Computed values

Compound, Symmetry, Theory, Maximum ρλ over the transport axes [×10⁻¹⁶ Ω m²]
tetragonal Y5InSi2, I4/mcm, DFT-r2SCAN, 87.0
La2CuSi2, C2/m, DFT-r2SCAN, 87.9
Sr6AgZn, I4/mmm, DFT-r2SCAN, 46.0
BaSr2Mg2, Cmcm, DFT-r2SCAN, 164